First-principles data

HSE06 (partly with r2SCAN force constants) + T-matrix and Boltzmann transport run on zinc-blende GaAs in F-43m, interstitial C, neutral, 2 unpaired electrons, 1e20 defects/cm³ (remark: the same calculation in r2SCAN missed its lab check; leaves out scattering by the defect's spin or reorientation; from a small supercell, whose images affect the defect strongly; rough, as an atom is too loosely held to be harmonic) finished: lattice thermal conductivity κ_L at 200 K = 37.9 W/(m·K), lattice thermal conductivity κ_L at 400 K = 21.8 W/(m·K), lattice thermal conductivity κ_L at 600 K = 15.3 W/(m·K)
HSE06 ΔSCF on r2SCAN geometries run on β-Si3N4, complex formed by a C-for-Si substitution and a Hf-for-Si substitution, charge -2, atom: Hf with 5 N at 2.02 to 2.29 Å, part of the defect (remark: such values missed their lab check, which had only other elements; the frozen core may make Hf's shifts 10 to 20% too large) finished: Hf 4f core-level shift with respect to Hf_Si in the 0 charge state = -0.11 eV